Simulation summary

Crystal & Space group & System & Theory & Remark & Result & experiment \\
\hline
RbMgSbCl$_6$ & P312 & - & HSE06 & - & computed electronic band gap 4.32 eV & - \\
InGaAl₄P₂Bi₄ & Cm & - & PET-OMat-S (machine-learned potential) & - & atomic volume 29.7 Å3/atom & - \\
LiZnPO4 & I-4 & - & r2SCAN & - & Tr(κ$_L$)/3 at 300 K 10.67 W/(m·K); κ$_L$ (⊥ c, 300 K) 9.640 W/(m·K); lattice thermal conductivity in the c direction at 300 K 12.72 W/(m·K); direction-averaged lattice contribution to the thermal conductivity at 300 K with every element isotopically pure 10.92 W/(m·K) & - \\
CsRb$_4$I$_2$Cl$_3$ & Immm & - & r2SCAN+D3(BJ)-ATM & - & computed electronic band gap 4.55 eV & - \\
Hg$_2$SeTe & P3m1 & in the Cd$_2$SeTe lattice & SG4 & without LO-TO splitting & maximum zone-center phonon frequency (no LO-TO splitting) 172 cm⁻¹ & - \\
Cu$_2$TeF$_6$ & P$\bar{3}$1m & - & SevenNet-l3i5+D3(BJ) (machine-learned potential) & - & ΔE$_f$ -1.57 eV per atom & - \\
PtRhCuAl & P42/mmc & - & PBEsol & - & ρ 12.25 g/cm3; average nearest-neighbor distance 2.577 angstrom; a 4.202 angstrom; c 5.967 angstrom; average distance from the Rh site to its 12 nearest neighbors 2.708 angstrom & - \\
Al3As3Si3SeS2 & P31m & - & rVV10 & - & atomic volume 23.7 Å3/atom & - \\
SnGeSi & C2/m & ε$_{biax}$ = -1.6% in the (100) plane & PET-OMAD-S (machine-learned potential) & - & lowest zone-center optical phonon frequency (negative if imaginary) 49.37 cm⁻¹ & - \\
quartz-type GeO$_2$ & - & +0.8% uniaxial strain parallel to [1$\bar{1}$00] & PBEsol+D3 & - & computed lowest direct bandgap 3.558 eV & unstrained GeO2 (hexagonal, quartz type, P3121): band gap 6.6 eV \\
LaNi$_2$PC & Cmcm & - & r2SCAN & - & DOS near E$_F$ (about ±0.2 eV) 0.778 states/eV per atom & - \\
Hg4Zn3Se2Te5 & R3m & +2.4% biaxial strain in the (11-20) plane, other dimensions held & PBEsol & - & energy relative to the unstrained structure 10.99 meV/atom; half-trace of the in-plane stress tensor (compression negative) 2.330 GPa & - \\
CaCd$_2$GeSi & I4mm & - & MACE-MPA-0 (machine-learned potential) & - & lowest zone-center optical phonon frequency (negative if imaginary) 55.15 cm⁻¹ & - \\
Cu$_2$TeBr$_6$ & R$\bar{3}$ & -2.4% uniaxial strain parallel to [1$\bar{1}$00] & M05 & - & computed electronic band gap 3.54 eV & - \\
InGaSb$_2$ & P$\bar{4}$m2 & shear strain of +1.8% between the [110] and [001] directions & PBE0 & - & computed lowest direct bandgap 0.837 eV & unstrained Ga0.5In0.5Sb (alloy, F-43m): band gap 0.43 eV \\
Ba$_2$Lu$_2$AgAuSe$_2$Te$_4$ & Amm2 & - & HSE06 & - & computed electronic band gap 1.33 eV & - \\
Ba2Au4ZnGaIn2 & C222 & +1% biaxial strain in the (001) plane & PBEsol & - & DOS near E$_F$ (about ±0.2 eV) 0.544 states/eV per atom; energy relative to the unstrained structure 0.519 meV/atom; half-trace of the in-plane stress tensor (compression negative) 0.358 GPa & - \\
WIr$_7$ & Fm$\bar{3}$m & - & PBEsol & - & atomic volume 14.2 Å3/atom & - \\
CdHfO3 & R-3 & on the lattice of MgHfO3 & r2SCAN & - & lowest zone-center optical phonon frequency (negative if imaginary) 119.3 cm⁻¹; average high-frequency dielectric constant 4.314; static refractive index n(0) averaged over directions 2.077; n$_e$ − n$_o$ -0.102 & - \\
zinc-blende ZnSe & F-43m & +0.5% uniaxial strain along [110] & r2SCAN & - & computed lowest direct bandgap 1.851 eV & unstrained ZnSe (cubic, F-43m): band gap 2.67 eV (300 K) \\
NiAs-type VP & P6$_3$/mmc & initial structure: NiAs type & MS2 & - & DOS near E$_F$ (about ±0.2 eV) 0.564 states/eV per atom & - \\
CdIrF6 & R-3 & - & HSE06 & - & highest spin magnetic moment among all atomic sites 0.632 Bohr magnetons & - \\
Pt$_7$Au & Fm$\bar{3}$m & - & LAK & doubtful: it includes the strain energy of another functional's geometry & ΔE$_f$ 0.07 eV per atom & - \\
YLuAt$_6$ & Amm2 & - & r2SCAN+D3(BJ) & - & average electron effective mass 0.67 m₀ & - \\